Formula, Case, Functional, Remark, Result
a free-standing (110) film of 6 cation layers cut from tetragonal (P42/nmc) HfO2, "indexed on a 3.6 × 3.6 × 5.2 Å cell, with 2 HF taken up on each face per 26 Å² cell", one-shot HSE06 on r²SCAN+rVV10 orbitals and geometries, not checked against measurements; it may have no barrier to the lower form; only metastable, "surface energy (mean of both faces, relative to the crystal and free HF at 0 K) -0.96 J/m2; energy relative to the bulk monoclinic (P21/c) phase and free HF at 0 K -103.6 meV per cation"
isolated slab with 6 metal-atom layers built from bulk P21/c ZrO2 in the (010) orientation, each surface carrying 2 added HCl per 27 Å², LDA on r²SCAN+rVV10 geometries, not checked against measurements, "surface energy (mean of both faces, relative to the crystal and free HCl at 0 K) -0.47 J/m2; energy relative to the bulk monoclinic (P21/c) phase and free HCl at 0 K -132.1 meV per cation; energy change from the bare film (per HCl taken up, negative if favorable) -1.718 eV"
a free-standing (-101) film of 8 cation layers cut from monoclinic (P21/c) Hf0.5Zr0.5O2, "Hf and Zr in alternate planes, at -1.5% biaxial strain, bare", LDA on r²SCAN+rVV10 geometries, not checked against measurements, "surface energy (mean of both faces, relative to the equally strained crystal) 1.67 J/m2; energy relative to the bulk monoclinic (P21/c) phase without strain 439.5 meV per cation; energy of the equally strained crystal that it was cut from relative to the bulk monoclinic (P21/c) phase without strain -4.3 meV per cation; magnitude of the difference between its faces' vacuum levels 0.00 eV"